W3VB4 (Pmm2, orthorhombic) by r2SCAN → interband contribution to ε_2 at 3 eV 14, interband contribution to ε_2 at 5 eV 13